Simulation summary

compound  symmetry  system  functional  remark  ω_max(Γ) [1/cm]
Ce2Mn4Sn4Y  Immm  -  PET-OMat-S (machine-learned potential)  without LO-TO splitting  215
Hg3Rb2S8Ti2  P-1  -  DFT (PBEsol)  without LO-TO splitting  437
HgPb3S4  P-43m  -  DFT (PBEsol)  without LO-TO splitting  252
Mn6N2SnZn  P4/mmm  -  MACE-MPA-0 (machine-learned potential)  without LO-TO splitting  491
BiO6RbV2  I-42m  -  PET-OMat-S (machine-learned potential)  without LO-TO splitting  749
HfMn2Zn3  P4/mmm  -  PET-OMat-S (machine-learned potential)  not the ground state; without LO-TO splitting  213
N2SiSnTi4  P-6m2  -  HSE06 hybrid DFT  without LO-TO splitting  575
NiTi2Te4  C2/m  -  PET-OMat-S (machine-learned potential)  without LO-TO splitting  248
As2Ga6NP3  Pm  -  MACE-MPA-0+D3(BJ) (machine-learned potential)  without LO-TO splitting  475
C18H10Cl2O2S2  P-1  -3.6% uniaxial strain along [100], other dimensions held  PET-MAD-S 1.6+D3(BJ) (machine-learned potential)  without LO-TO splitting  3204
CoTa3W2  Cmmm  -  EAM (force field)  without LO-TO splitting  210
Ir2Mg2TiZn2Zr  P-4m2  -  SevenNet-0 (machine-learned potential)  without LO-TO splitting  275
FeCo4Ni2  R3m  -  MEAM (force field)  doubtful: the cell isn't fully relaxed; without LO-TO splitting  379
C4H11NO2Te  Pmn2_1  under an applied pressure of 3 GPa  rVV10  without LO-TO splitting  3275
Lu2S7Zr2  Fd-3m  -  SevenNet-0 (machine-learned potential)  without LO-TO splitting  376
CoPt5Zn4  P4/mmm  -  rVV10  without LO-TO splitting  224
Cl6GaTl  C2  -  PET-MAD-S 1.6+D3(BJ) (machine-learned potential)  without LO-TO splitting  285
CoFePdV  Pmmm  -  r2SCAN meta-GGA  doubtful; without LO-TO splitting  256
L21 AlFe2V  -  +1% (001) biaxial strain, out-of-plane dimension fixed  r2SCAN meta-GGA  without LO-TO splitting  386
C7H6N4Se3  P-1  -  PET-MAD-S 1.6+D3(BJ) (machine-learned potential)  without LO-TO splitting  3152
C7H10N2O2  P-1  under an applied pressure of 2 GPa  r2SCAN+D3(BJ)  without LO-TO splitting  3248
CSe2  P4_2/mnm  under an applied pressure of 3 GPa  DFT-LDA  without LO-TO splitting  1298
FO2Pt  C222_1  -  r2SCAN meta-GGA  without LO-TO splitting  1004
KScTe4  P4/nbm  -  LDA+U  without LO-TO splitting  211